{"formula": "orthorhombic TiZr2HfN4", "sg": "Pmm2", "case": "[100] axis strained uniaxially by +2%", "xc": "PBEsol", "density of states within about 0.2 eV of the Fermi level [states/eV per atom]": 0.284}